r2SCAN+rVV10 run on GaN(101̄0) carrying 4.1 × 10¹⁴ HF cm⁻² on a termination of one NH₂ per top Ga and one H per top N, 0.99 nm² cell finished: mean net atomic charge (Bader) before modification, surface Ga that gains 2 added F neighbors = 1.69 e, mean net atomic charge (Bader) after modification, surface Ga with 2 added F neighbors = 1.86 e, d_bb(Ga–N), mean over intact back bonds, before modification, surface Ga bonded to 2 added F = 1.954 Å, mean Ga–N back-bond length after modification, intact back bonds of surface Ga bonded to 2 added F = 1.986 Å
r2SCAN+rVV10 run on initially bare α-MoO₃(010) slab carrying 10.8 adsorbed HF per nm², 1.29 nm² cell (remark: a rebuilt layer, which a real surface needn't reach; the slab may be too thin) finished: mean Bader charge before the modification, lifted surface Mo bonded to 5 F of the added atoms = 2.80 e, average Bader charge after modification on lifted surface Mo bonded to 5 added F = 3.04 e
r2SCAN+rVV10 run on bare 2×2-reconstructed Si(111) containing adatoms and rest atoms, following iodine adsorption to 10.4 × 10¹⁴ cm⁻², 1.53 nm² cell (remark: a rebuilt layer, which a real surface needn't reach) finished: mean net atomic charge (Bader) before modification, surface Si that gains 1 added I neighbors = 0.03 e, mean net atomic charge (Bader) after modification, surface Si with 1 added I neighbors = 0.15 e, average backbond length to Si before the modification for surface Si bound to 1 of the added I (intact backbonds only) = 2.383 Å, average backbond length to Si after the modification for surface Si bound to 1 of the added I (intact backbonds only) = 2.352 Å
r2SCAN+rVV10 run on initially bare Rh(100), after adsorbing 13.9 I per nm², 1.15 nm² cell (remark: a rebuilt layer, which a real surface needn't reach; its electronic state is in doubt; r2SCAN+rVV10's magnetism here may be an artefact) finished: mean net atomic charge (Bader) before modification, surface Rh that gains 2 added I neighbors = -0.04 e, mean net atomic charge (Bader) after modification, surface Rh with 2 added I neighbors = 0.01 e, average backbond length to Rh before the modification for surface Rh bound to 2 of the added I (intact backbonds only) = 2.648 Å, average backbond length to Rh after the modification for surface Rh bound to 2 of the added I (intact backbonds only) = 2.667 Å
r2SCAN+rVV10 run on fluorinated (111) surface of bixbyite Y₂O₃ with 3.1 bridging F atoms per nm², following adsorption of 4.1 HF per nm², 1.94 nm² cell (remark: a rebuilt layer, which a real surface needn't reach) finished: mean net atomic charge (Bader) before modification, surface Y that gains 1 added F neighbors = 2.22 e, mean net atomic charge (Bader) after modification, surface Y with 1 added F neighbors = 2.26 e, pre-modification mean length of intact back-bonds to F and O at surface Y sites that receive 1 added F = 2.282 Å, post-modification mean length of intact back-bonds to F and O at surface Y sites with 1 added F = 2.325 Å
r2SCAN+rVV10 run on NiSi(010) (Pnma, b < a and b < c) with 10.6 O atoms per nm² adsorbed on the clean surface, 1.13 nm² cell (remark: a rebuilt layer, which a real surface needn't reach; the starting surface has a lower form) finished: mean Bader charge before the modification, lifted surface Si bonded to 1 O of the added atoms = 0.79 e, average Bader charge after modification on lifted surface Si bonded to 1 added O = 1.26 e, initial mean length of the Si–Ni back bonds that survive modification, for surface Si that ends up lifted and bonded to 1 added O = 2.248 Å, mean d(Si–Ni) of intact back bonds after modification (lifted surface Si bearing 1 added O) = 2.355 Å
r2SCAN+rVV10 run on initially bare ZrN(100), after replacing 1.2 N per nm² by 2 O each, 0.84 nm² cell finished: mean net atomic charge (Bader) before modification, surface Zr that gains 1 added O neighbors = 1.97 e, mean net atomic charge (Bader) after modification, surface Zr with 1 added O neighbors = 2.03 e, d_bb(Zr–N), mean over intact back bonds, before modification, surface Zr bonded to 1 added O = 2.271 Å, mean Zr–N back-bond length after modification, intact back bonds of surface Zr bonded to 1 added O = 2.249 Å
r2SCAN+rVV10 run on initially bare Si-Co-Si-trilayer-terminated CoSi₂(111) after adsorption of 16.4 Cl per nm², 1.10 nm² cell (remark: a rebuilt layer, which a real surface needn't reach; r2SCAN+rVV10's magnetism here may be an artefact) finished: mean net atomic charge (Bader) before modification, surface Co that gains 1 added Cl neighbors = -1.02 e, mean net atomic charge (Bader) after modification, surface Co with 1 added Cl neighbors = -0.54 e, d_bb(Co–Si), mean over intact back bonds, before modification, surface Co bonded to 1 added Cl = 2.291 Å, mean Co–Si back-bond length after modification, intact back bonds of surface Co bonded to 1 added Cl = 2.329 Å
r2SCAN+rVV10 run on reconstructed clean C54-TiSi₂(001) after adsorption of 11.5 S per nm², 1.57 nm² cell (remark: a rebuilt layer, which a real surface needn't reach) finished: mean net atomic charge (Bader) before modification, surface Si that gains 1 added S neighbors = -0.66 e, mean net atomic charge (Bader) after modification, surface Si with 1 added S neighbors = 0.09 e, mean length of the intact back bonds to Si, Ti before the modification (surface Si bonded to 1 S of the added atoms) = 2.578 Å, mean length of the intact back bonds to Si, Ti after the modification (surface Si bonded to 1 S of the added atoms) = 2.621 Å
r2SCAN+rVV10 run on initially bare Ge(100), with buckled dimers (p(2×2)), after adsorbing 9.4 I per nm², 1.28 nm² cell (remark: a rebuilt layer, which a real surface needn't reach) finished: mean Bader charge before the modification, lifted surface Ge bonded to 2 I of the added atoms = 0.08 e, average Bader charge after modification on lifted surface Ge bonded to 2 added I = 0.53 e, pre-modification mean bond distance of intact back bonds to Ge for lifted surface Ge coordinated by 2 added I = 2.530 Å, average length of the intact Ge–Ge back bonds after surface modification, for a lifted surface Ge bonded to 2 added I = 2.604 Å